Calculated properties

HSE06 on r2SCAN geometries run on amorphous indium gallium zinc oxide with an atomic ratio of In:Ga:Zn = 2:1:3, Zn atom (bonded to 4 O; 2.40 Å from the defect) at interstitial H (charge -1; as a hydroxyl; nearest metals Zn at 2.4 Å, Zn at 2.5 Å, In at 2.6 Å, In at 2.6 Å and In at 2.7 Å) (remark: such values missed their lab check; a learned potential made the glass; metals trap two of the electrons, and in HSE06 such forms are almost never as stable as charge +1; includes a lasting rearrangement of the glass) finished: quadrupole coupling C_Q of ⁶⁷Zn = 19.9 MHz
harmonic transition-state theory on RPBE//rev-vdW-DF2 run on the reaction Ta(NH)Cl2* → TaCl2* + NH* on N-terminated ε-TaN(10-11) (remark: the saddle has no imaginary mode on a rigid slab; the barrier may be far too high, as the path may not begin at the reactant's lowest pose) finished: log10 of the forward rate constant in s⁻¹ (200 °C) = 2.3, log10 of the forward rate constant in s⁻¹ (300 °C) = 4.1, log10 of the forward rate constant in s⁻¹ (400 °C) = 5.4, log10 of the backward rate constant in s⁻¹ (300 °C, per site at unit coverages) = 7.4
scalar-relativistic ωB97M-V run on pair of neutral Ar and Cd atoms in vacuum, lowest state found, referenced to the free atoms (remark: not checked against measurements) finished: interaction energy (2.2 Å apart) = 2.059 eV, interaction energy (2.4 Å apart) = 1.140 eV, interaction energy (2.6 Å apart) = 0.633 eV, interaction energy (2.8 Å apart) = 0.345 eV, interaction energy (3 Å apart) = 0.180 eV, interaction energy (3.25 Å apart) = 0.071 eV
PBE0-D3(BJ)/SMD//B3LYP-D4 run on aqueous cleavage of the Si-O bond of Si(OH)3-OH by OH⁻, associative pathway, 3 additional explicit waters, etchant concentration 1 mol/L (remark: this method missed its lab check) finished: Gibbs energy barrier at 25 °C (largest rise from the reactants or any minimum reached first) = 54.1 kJ/mol, log10 of the Eyring rate per bond in s⁻¹ (25 °C, 1 mol/L of etchant) = 3.3
r²SCAN run on Σ3 (110)/(114) asymmetric tilt boundary with a [1-10] tilt axis in diamond-structured Ge (remark: from thin grains and few k-points, so it can be tenths of an eV off; the two grains' band edges are offset, which narrows the gap; may depend on the cell's size) finished: theoretical band gap = 0.00 eV
ωB97M-V//ωB97X-D3(BJ) run on the gas-phase dissociation EtCpH → C6H7 (SMILES [CH2]C1=CC=CC1) + CH3, parent molecule: 1-ethylcyclopentadiene (remark: not checked against measurements) finished: bond dissociation energy at 0 K = 2.96 eV
DD-RSH-CAM run on C (carbon) (space group Fd-3m, #227), sodium interstitial defect finished: distance from the Na atom to its nearest neighbour, C (charge +1) = 1.72 Å, distance from the Na atom to its nearest neighbour, C (charge 0) = 1.72 Å
rev-vdW-DF2 run on an adlayer of atomic H on Si-terminated MnP-type RhSi(011) (axes b < a < c), 1.58 nm² cell finished: work function (24.0 per nm²) = 4.45 eV, mean Bader charge per adsorbate (24.0 per nm²) = -0.21 e
rev-vdW-DF2//r2SCAN+rVV10 run on Si(100)-(2×1) fully terminated by H–Si–Si–NH2 dimers, all oriented the same way along the row, reaction N-H* + Zr(NMe2)4 → N-Zr(NMe2)3* + HNMe2 (first ligand exchange), in-plane supercell area of 1.18 nm² (remark: not checked against measurements) finished: adsorption energy before reaction (negative if bound) = -0.93 eV, reaction energy (from the separated reactants to the separated products) = -0.53 eV, reaction energy (from the separated reactants to the separated products, at the best site found) = -0.73 eV, reaction energy (from the separated reactants to the adsorbed products, before desorption) = -1.14 eV, desorption energy of the gaseous product = 0.61 eV
PBE0-D3(BJ)/SMD//B3LYP-D4 run on aqueous cleavage of the Hf-O bond of Hf(OH)3-OZr(OH)3 (a cluster model of doped or mixed HfO2) by H3PO4, 3 extra explicit H2O, [etchant] = 1 M, incoming ligand coordinates to the metal first (remark: this method missed its lab check; the change with temperature is unreliable; rough, as its top isn't a saddle; B3LYP-D4 and ωB97M-V disagree, so the saddle may be misplaced; the metal has fewer neighbors than in many solids, so may react far more easily than its film; the metal may hold too few waters; ωB97M-V's barriers on metals are below measured ones; forms with a further bridge, which can be much lower, were left out) finished: log10 of the Eyring rate per bond in s⁻¹ (80 °C, 1 mol/L of etchant) = 2.1, log10 of the Eyring rate per bond in s⁻¹ (160 °C, 1 mol/L of etchant) = 3.8
GGA-PBEsol run on rock-salt titanium nitride, titanium-site niobium (remark: not checked against measurements) finished: isotropic principal value of the elastic dipole (positive if it expands the crystal) = 5.1 eV
HSE run on interstitial H near the interface of nitrided SiO2 on 4H-SiC(11-20), 1.5 Å into the 4H-SiC from interface 2, bonded to 1 N at charge +1, bonded to 2 Si at charge -1 (remark: one site in one model; a metastable level; its depth differs with its charge; this method missed its lab check; includes rebonding) finished: vertical level above valence band of 4H-SiC (charge -1 to 0) = 0.61 eV, relaxation energy after the vertical transition (charge -1 to 0) = 1.45 eV, mass-weighted displacement ΔQ between the charge states (0/-1) = 6.9 amu^½ Å
transition-state theory on r2SCAN+rVV10 run on clean (110) facet of Mo, reaction MoCl5 → MoCl4* + Cl* at a full inhibitor layer of trimethoxy(propyl)silane (bound by Si(nPr)(OMe)3 → SiC5H13O2* + CH2O* + ½ H2; 2.0 per nm²), less one molecule per cell,, 1.54 nm² surface unit cell, gas-phase pressure of 10 Pa (remark: not checked against measurements; with estimated vibrations) finished: log10 of the prefactor of the reaction from the adsorbed state in s⁻¹ (400 °C) = 13.2, log10 of the rate constant of the reaction from the adsorbed state in s⁻¹ (400 °C) = 10.1
PBE0-D3(BJ)/SMD//B3LYP-D4 run on reaction of SiH3-OH with HF in water that breaks the Si-O bond, associative pathway, 3 additional explicit waters, etchant concentration 1 mol/L (remark: this method missed its lab check; the change with temperature is unreliable) finished: log10 of the Eyring rate per bond in s⁻¹ (80 °C, 1 mol/L of etchant) = 4.1
r2SCAN molecular dynamics run on fluorinated α-Al2O3(1-102), with 8.2 terminal F and 8.2 bridging F per nm², recoil ejection of AlF from the surface, kick along the outward normal to the group AlF as a whole with ligands that it shared with its neighbours, which has 5 Al-O and 2 F-Al bonds to the surface and whose Al lies 3.19 Å below the highest atom, 1.22 nm² cell at 0 K, one trajectory after a recoil of 21.16 eV finished: force pulling the AlF back (at 59.94 fs) = 2.61 eV/Å, force pulling the AlF back (at 72.04 fs) = 1.29 eV/Å, force pulling the AlF back (at 87.09 fs) = 3.46 eV/Å, force pulling the AlF back (at 105.87 fs) = -7.61 eV/Å, force pulling the AlF back (at 122.83 fs) = -2.89 eV/Å, force pulling the AlF back (at 140.15 fs) = 5.67 eV/Å
ωB97X-D3(BJ) run on gaseous Mo(vinyl)F5⁻, doublet, anion of: pentafluoro(vinyl)molybdenum finished: zero-point energy = 1.418 eV
scalar-relativistic CCSD(T) run on pair of neutral Ne and Sr atoms in vacuum, lowest-lying state found, unrestricted orbitals (remark: unlike r2SCAN's) finished: net number of unpaired spins (0.8 Å apart) = 0.00
r2SCAN+rVV10 run on one Co adatom on unsupported graphene with one missing C atom, under 2% biaxial tension, adatom binding site, substrate supercell of 71 atoms finished: work function (on the atom's side) = 4.25 eV
r2SCAN ΔSCF on r2SCAN+rVV10 geometries run on hydroxylated anatase TiO2(001) surface (4.7 terminal OH/nm²), surface O atom (bonded to Ti, and to Ti of the adsorbate; level with the adsorbate-free surface's top heavy atom) beside the adsorbed product of the step O-Ti(NMe2)3* + H2O → O-Ti(NMe2)2(OH)* + HNMe2 (earlier: Ti(NMe2)4 binds at O-H and loses NMe2 as HNMe2), surface concentration Γ = 0.78 nm⁻² (remark: its lab check passed, but had no case like this; the real surface's full reconstruction is left out; the product may have lower forms) finished: core-level O 1s binding energy (from the vacuum level of the adsorbate-free surface, calibrated to one measured line) = 535.31 eV, core-level O 1s binding-energy shift (relative to the substrate's own line) = -0.34 eV, initial-state part of the O 1s shift (relative to the substrate's own line) = -0.59 eV, final-state (screening) part of the O 1s shift (relative to the substrate's own line) = 0.25 eV
one-shot HSE06 on r2SCAN+rVV10 orbitals and geometries run on isolated slab with 6 metal-atom layers built from bulk P42/nmc HfO2 in the (001) orientation, indexed in a 3.6 × 3.6 × 5.2 Å basis, double-sided replacement of oxygen with NH, 2 per side per 25 Å² cell (remark: not checked against measurements; it may have no barrier to the lower form; sensitive to the arrangement of H; only metastable; the k-mesh can miss a band edge) finished: electron affinity (from the bulk band edge, mean of both faces) = 0.81 eV
ωB97M-V without VV10//ωB97X-D3(BJ) run on gaseous GaH(PH3), name: hydrido(phosphine)gallium (remark: not checked against measurements) finished: mean static electronic polarizability = 11.2 Å³
transition-state theory on rev-vdW-DF2//r2SCAN+rVV10 run on clean (110) facet of W, tetrakis(dimethylamido)zirconium adsorbed on a full inhibitor layer of bis(dimethylamino)dimethylsilane (bound by SiMe2(NMe2)2 → SiC4H12N* + C2H6N*; 1.3 per nm²), A = 1.48 nm² per cell (remark: not checked against measurements; with estimated vibrations) finished: log10 of the rate constant of molecular desorption in s⁻¹ (150 °C) = 12.4
r²SCAN run on H_i in a-In-Ga-Zn-O (In:Ga:Zn = 1:3:6), 154-atom model no. 4 (remark: a learned potential made the glass; not checked against measurements; the RPA puts such levels lower in energy; the trap may ionise in a larger cell) finished: transition level below conduction band (+1/-1, between each charge's most stable site) = -0.13 eV
r2SCAN+rVV10 run on 2H-molybdenum diselenide, copper interstitial defect finished: Bader charge of the Cu atom (defect charge +1) = 0.43 e